DFT results

aminated monoclinic HfO2(001), with 3.8 bridging NH2 and 3.8 bridging OH per nm², O atom (bonded to C, and to Hf of the surface; accepting an H bond from N) of intact adsorbed HCOOH, coverage 0.95 per nm² / r²SCAN on r²SCAN+rVV10 geometries (remark: the surface is metastable, as it has a lower form; at best metastable, as a reacted form is lower; less sure, as electrons probably drifted into a level that the hole pulls down) / Bader charge on core-ionised O, counting the hole's positive charge: -0.71 e / Bader electron gain ΔN of the adsorbate in response to core ionization (overestimates the transferred charge): 0.17
unpassivated germanium (100) in the p(2×2) tilted-dimer structure, O atom (bonded to H and C; donating an H bond to O) of intact adsorbed hexafluoroacetylacetone (enol), adsorbed at an areal density of 0.78/nm² / r²SCAN on r²SCAN+rVV10 geometries / ground-state QTAIM charge of O: -1.16 e / Bader charge on core-ionised O, counting the hole's positive charge: -0.71 e / Bader electron gain ΔN of the adsorbate in response to core ionization (overestimates the transferred charge): 0.32